| formula | symmetry | system | theory | calculated VBM–CBM gap [eV] |
|---|---|---|---|---|
| SnCdCl₆ | R-3, #148 | - | B1WC | 3.29 |
| Mo₂AgLaO₈ | I-4, #82 | - | HSE06 | 4.01 |
| Nb₂PdSe₆ | C2/m, #12 | - | HISS | 0.00 |
| AuBaO₂ | C2/m, #12 | - | HSE06 | 2.81 |
| Cd2Si2BiAs3 | C2 | - | HSE06 | 0.63 |
| ordered Sn₀.₈Ge₀.₂Te | I4, #79 | - | HSE06 | 0.70 |
| GaTi₂O | R3m, #160 | - | HISS | 0.00 |
| AlZn₂Rh | I-4m2, #119 | - | r²SCAN | 0.00 |
| ordered In₀.₂Ga₀.₈P₀.₆As₀.₄ | R3m, #160 | - | LDA | 0.76 |
| PdIrYLa | F-43m, #216 | - | OFR2 | 0.00 |
| ZnRh₃Ca₂ | R-3m, #166 | - | MS-B86bl | 0.00 |
| ZrRu2In | Fm-3m | - | HISS | 0.00 |
| Ca₂SrBaSb₂O | I4mm, #107 | under biaxial strain of -3.6% in the (001) plane | HSE06 | 1.08 |
| Li2BaTiO4 | I-42m | +1.5% uniaxial strain along [001], other dimensions held | LDA | 4.53 |
| ordered Ge₀.₆₂₅Si₀.₃₇₅ | Cm, #8 | +2% equibiaxial strain in (010), other strain components zero | B3LYP+SOC | 1.12 |
| Ni₂HfSi₂ | I4/mmm, #139 | with the lattice vectors of TiNi₂Si₂ | r²SCAN | 0.00 |